Calculated properties

We ran r²SCAN on Ta on Ca's site in CaF2 (Fm-3m) (remark: this charge state isn't settled) and found that its r_min(Ta–F), charge state q = +3 is 2.00 angstrom, its distance of the Ta atom from the lattice site, charge +3 is 0.03 angstrom, its r_min(Ta–F), charge state q = +2 is 2.08 angstrom, its distance of the Ta atom from the lattice site, charge +2 is 0.01 angstrom, its r_min(Ta–F), charge state q = +1 is 2.22 angstrom and its distance of the Ta atom from the lattice site, charge +1 is 0.00 angstrom.